With DFT (PBE), we obtain for the neutral P vacancy (next to 2 Nb and 4 Ta) in orthorhombic ordered Ta₀.₅Nb₀.₅P (space group Imm2, orthorhombic) (supercell of 36 atoms) an average outward displacement of the defect's nearest neighbors of 0.008 angstrom and a largest displacement magnitude among host-lattice atoms of 0.050 angstrom.
Calculations on a neutral Hf-on-Zr antisite in HfZr2N3 (space group I4/mmm) (30-atom cell) with DFT (PBE) yield an average outward displacement of the defect's nearest neighbors of -0.036 angstrom and a largest displacement magnitude among host-lattice atoms of 0.043 angstrom.
Calculations on a neutral Ge-on-Pd antisite in MnP-type PdGe (space group Pnma, orthorhombic) (supercell of 32 atoms) with DFT (r2SCAN) yield an average outward displacement of the defect's nearest neighbors of 0.061 angstrom and a largest displacement magnitude among host-lattice atoms of 0.175 angstrom.
Calculations on the neutral P vacancy (next to 4 Ga) in tetragonal AlGa₂P₃ (space group I4̄m2, tetragonal) (supercell of 30 atoms) with DFT (PBEsol) yield an average outward displacement of the defect's nearest neighbors of -0.229 angstrom and a largest displacement magnitude among host-lattice atoms of 0.264 angstrom.
With DFT (PBE), we obtain for a neutral Te-on-Cu antisite in trigonal RbLiCu₂Te₂ (space group P3̄m1, trigonal) (supercell of 24 atoms) an average outward displacement of the defect's nearest neighbors of -0.023 angstrom and a largest displacement magnitude among host-lattice atoms of 0.480 angstrom.
With DFT (PBE), we obtain for a neutral Si vacancy in ZrSiO4 (space group F-43m) (24-atom cell) an average outward displacement of the defect's nearest neighbors of -0.040 angstrom and a largest displacement magnitude among host-lattice atoms of 0.952 angstrom.
With DFT (PBEsol), we obtain for a neutral As-on-Zn antisite in tetragonal NaZnAs (space group P4/nmm, tetragonal) ((001)-oriented, in-plane biaxial strain of +2.25%, supercell size 24 atoms) an average outward displacement of the defect's nearest neighbors of 0.076 angstrom and a largest displacement magnitude among host-lattice atoms of 0.116 angstrom.
Calculations on a neutral Ge-on-Si antisite in orthorhombic ordered Si₀.₅Ge₀.₅ (space group Pmma, orthorhombic) (supercell of 32 atoms) with DFT (PBE) yield an average outward displacement of the defect's nearest neighbors of 0.044 angstrom and a largest displacement magnitude among host-lattice atoms of 0.045 angstrom.
With DFT (PBE), we obtain for the neutral Sc vacancy (site 1 of 2) in monoclinic ordered Sc₀.₈Al₀.₂N (space group C2/m, monoclinic) (supercell of 30 atoms) an average outward displacement of the defect's nearest neighbors of 0.139 angstrom and a largest displacement magnitude among host-lattice atoms of 0.227 angstrom.
Calculations on a neutral Zr-on-Hf antisite in trigonal Hf₂ZrCN₂ (space group P3̄m1, trigonal) (supercell of 24 atoms) with DFT (r2SCAN) yield an average outward displacement of the defect's nearest neighbors of 0.025 angstrom and a largest displacement magnitude among host-lattice atoms of 0.034 angstrom.
Calculations on the neutral P vacancy (site 3 of 5) in monoclinic ordered In₀.₂Ga₀.₈P (space group Cm, monoclinic) (supercell of 30 atoms) with DFT (PBEsol) yield an average outward displacement of the defect's nearest neighbors of -0.209 angstrom and a largest displacement magnitude among host-lattice atoms of 0.351 angstrom.
With DFT (PBEsol), we obtain for a neutral O vacancy (site 1 of 2) in GaAlO3 (space group R32) (40-atom cell) an average outward displacement of the defect's nearest neighbors of -0.097 angstrom and a largest displacement magnitude among host-lattice atoms of 0.330 angstrom.
Calculations on a neutral Mo-on-Al antisite in Ti2MoAl (space group Fm-3m) (32-atom cell) with DFT (PBEsol) yield an average outward displacement of the defect's nearest neighbors of -0.084 angstrom and a largest displacement magnitude among host-lattice atoms of 0.084 angstrom.
With DFT (PBEsol), we obtain for the neutral C vacancy in cubic Mg₃CTe (space group Pm3̄m, cubic) (supercell of 40 atoms) an average outward displacement of the defect's nearest neighbors of 0.061 angstrom and a largest displacement magnitude among host-lattice atoms of 0.061 angstrom.
Calculations on a neutral Mn-on-Nb antisite in cubic ordered Ta₀.₅Nb₀.₅Mn₂ (space group F4̄3m, cubic) (supercell of 24 atoms) with DFT (PBEsol) yield an average outward displacement of the defect's nearest neighbors of -0.042 angstrom and a largest displacement magnitude among host-lattice atoms of 0.065 angstrom.
Calculations on a neutral Pb-on-Ag antisite (3-fold site) in trigonal Ag₅Pb₂O₆ (space group P3̄1m, trigonal) (supercell of 26 atoms) with DFT (r2SCAN) yield an average outward displacement of the defect's nearest neighbors of -0.083 angstrom and a largest displacement magnitude among host-lattice atoms of 0.491 angstrom.
Calculations on a neutral S-on-Mo antisite (site 1 of 2) in NbWMo2S8 (space group Pmm2) (24-atom cell) with PBE+D3(BJ) yield an average outward displacement of the defect's nearest neighbors of 0.039 angstrom and a largest displacement magnitude among host-lattice atoms of 0.058 angstrom.
With DFT (PBEsol), we obtain for a neutral Li-on-Na antisite in orthorhombic NaLiAu₂Ge₂ (space group Imm2, orthorhombic) (supercell of 24 atoms) an average outward displacement of the defect's nearest neighbors of -0.027 angstrom and a largest displacement magnitude among host-lattice atoms of 0.127 angstrom.
With DFT (r2SCAN), we obtain for the neutral Zr vacancy in hexagonal ZrTaNb₂N₄ (space group P6̄m2, hexagonal) (supercell of 32 atoms) an average outward displacement of the defect's nearest neighbors of 0.037 angstrom and a largest displacement magnitude among host-lattice atoms of 0.056 angstrom.
Calculations on the neutral Ta vacancy in trigonal TaN (space group P3̄m1, trigonal) (supercell of 36 atoms) with DFT (PBEsol) yield an average outward displacement of the defect's nearest neighbors of 0.050 angstrom and a largest displacement magnitude among host-lattice atoms of 0.135 angstrom.
Calculations on the neutral Sb vacancy (site 1 of 4) in triclinic ordered Sb₂Se₀.₅Te₂.₅ (space group P1, triclinic) (supercell of 30 atoms) with PBE+D3(BJ) yield an average outward displacement of the defect's nearest neighbors of -0.047 angstrom and a largest displacement magnitude among host-lattice atoms of 0.238 angstrom.
Calculations on a neutral I-on-S antisite in orthorhombic SbSI (space group Pnma, orthorhombic) (supercell of 24 atoms) with PBE+D3(BJ) yield an average outward displacement of the defect's nearest neighbors of 0.227 angstrom and a largest displacement magnitude among host-lattice atoms of 0.398 angstrom.
Calculations on a neutral O vacancy (4-fold site) in Ba2LaTaO6 (space group C2/m) (30-atom cell) with DFT (PBEsol) yield an average outward displacement of the defect's nearest neighbors of 0.024 angstrom and a largest displacement magnitude among host-lattice atoms of 0.134 angstrom.
With DFT-LDA, we obtain for a neutral Bi vacancy in Bi2O2Te (space group I4/mmm) (25-atom cell) an average outward displacement of the defect's nearest neighbors of 0.182 angstrom and a largest displacement magnitude among host-lattice atoms of 0.183 angstrom.